{"compound": "Zr5Te6", "space_group": "P-3m1", "system": "bromine substituting for tellurium (site 3 of 3), 1/18 substitution", "method": "optB86b-vdW", "density of states N(E) averaged over approximately EF ± 0.4 eV [states/eV per atom]": 0.620}
{"compound": "chalcopyrite ZnSiAs2", "system": "lead substituting for zinc, 1/10 substitution", "method": "HSE06", "calculated widest band gap in the vicinity of the Fermi level [eV]": 0.811, "calculated energy gap between occupied and unoccupied states [eV]": 0.753, "measured": "undoped ZnSiAs2 (chalcopyrite, I-42d): band gap 1.7 eV (300 K, direct)"}
{"compound": "MnNiGe(001) slab", "space_group": "Pnma", "system": "t_film = 7.0 Å", "method": "r2SCAN", "specific surface energy [J m-2]": 1.69}
{"compound": "NiBi2F8", "space_group": "C2/m", "system": "2D sheet, number of layers: 2", "method": "r²SCAN+rVV10", "remark": "not the ground state", "E_vac − E_CBM [eV]": 5.10}
{"compound": "Ce2Si7", "space_group": "Cmmm", "system": "(110) surface, 11.4 Å film", "method": "HSE06", "workfunction [eV]": 4.29}
{"compound": "In4P3As", "space_group": "Pm", "system": "neutral vacancy on the indium sublattice (site 8 of 8), 32-atom supercell, elemental reference states", "method": "PBEsol+D3(BJ)", "remark": "doubtful: it includes the strain energy of another functional's geometry", "E_form [eV]": 3.94}
{"compound": "Cs3H2F", "space_group": "Immm", "method": "HSE06", "B0 [GPa]": 13}
{"compound": "hexagonal YSi2", "system": "germanium substituting for silicon, 1/16 substitution", "method": "N12", "substitution energy E_sub [eV]": 0.39}
{"compound": "TaW2Mo2Si10", "space_group": "I4/mmm", "method": "r2SCAN", "density of states N(E) averaged over approximately EF ± 0.4 eV [states/eV per atom]": 0.157}
{"compound": "SbSeCl", "space_group": "P2_1/m", "method": "r²SCAN+D3(BJ)", "remark": "doubtful: it relaxed to a cell whose proportions differ from the given one's by over 8%", "calculated bandgap [eV]": 1.13}
{"compound": "Sr2AlNbO6", "space_group": "Fm-3m", "system": "Se substituting for Nb, 1 in 4", "method": "HSE06", "substitution energy E_sub [eV]": 9.91}
{"compound": "AgSn5Sb4", "space_group": "Fmmm", "system": "aluminum substituting for tin (next to 1 Ag and 5 Sb), 1/15 substitution", "method": "PBEsol", "density of states N(E) averaged over approximately EF ± 0.4 eV [states/eV per atom]": 0.483}